First-principles data

r2SCAN meta-GGA predicts that Ti2Ta2Pt4Al3Cu5 (space group Fmm2) (remark: doubtful: the cell and its end members may not have kept one structure) has an energy relative to the composition-weighted average of TiTaPt2Al4 and TiTaPt2Cu4 in their Pmm2 forms of -18.06 meV/atom.